First-principles data

| Formula | Space group | System | Theory | Result | measured |
|---|---|---|---|---|---|
| tetragonal Al6Cu3Ni2Pt | I4mm | In on the Al site (next to 6 Al, 2 Cu, 4 Ni and 2 Pt), 8.33% In | DFT (PBEsol) | lattice constant a 4.215 Å; lattice constant c 17.62 Å; mean distance from the doped site to its 14 nearest neighbours 2.807 Å; change in volume per atom 2.397 % | - |
| tetragonal NiCrSrP2 | I-4m2 | - | DFT (PBEsol) | lattice constant a 3.792 Å; lattice constant c 11.58 Å; density 5.191 g/cm³; mean distance to the nearest neighbour 2.426 Å; shortest distance between two atoms 2.237 Å | - |
| trigonal In3Pt2 | P-3m1 | - | r2SCAN meta-GGA | lattice constant a 4.578 Å; lattice constant c 5.545 Å | a = 4.53, c = 5.51 Å (D5_13) |
| GaInO3 II | - | Mo on the Ga site, 1 in 6 | r2SCAN meta-GGA | lattice constant a 3.349 Å; lattice constant c 12.12 Å; mean distance from the doped site to its 5 nearest neighbours 2.036 Å; change in volume per atom 2.348 % | - |
| CsB3H3 | Fm-3m | Si substituting for B, 1 in 24 | r2SCAN meta-GGA | lattice constant a 9.624 Å; change in volume per atom 1.863 % | - |
| orthorhombic AlCuSSe | I212121 | Zn on the Al site, 25% Zn | r2SCAN meta-GGA | lattice constant a 5.419 Å; lattice constant b 5.428 Å; lattice constant c 10.86 Å; mean distance from the doped site to its 4 nearest neighbours 2.378 Å; change in volume per atom 0.283 % | - |
| trigonal ZrHfC2 | P-3m1 | - | r2SCAN meta-GGA | lattice constant a 3.306 Å; lattice constant c 16.21 Å | - |
| rhombohedral ScCsS2 | R-3m | - | r2SCAN meta-GGA | lattice constant a 3.879 Å; lattice constant c 23.89 Å | - |
| monoclinic In2Cu2Mg3 | P2/m | - | DFT (PBEsol) | lattice constant a 3.150 Å; lattice constant b 3.095 Å; lattice constant c 13.43 Å; density 5.485 g/cm³; mean distance to the nearest neighbour 2.805 Å; mean distance from Mg to its 4 nearest neighbours 2.708 Å | - |
| triclinic Nb3CaO8 | P1 | - | r2SCAN meta-GGA | lattice constant a 3.899 Å; lattice constant b 6.891 Å; lattice constant c 6.948 Å | - |
| CaF2 | Pnma | Na substituting for Ca, 1 in 8 | r2SCAN meta-GGA | lattice constant a 5.922 Å; lattice constant b 3.544 Å; lattice constant c 7.007 Å; mean distance from the doped site to its 7 nearest neighbours 2.399 Å; change in volume per atom -0.118 % | - |
| monoclinic SnGeSi4N8 | Pm | - | DFT (PBEsol) | lattice constant a 7.827 Å; lattice constant b 3.014 Å; lattice constant c 7.959 Å | - |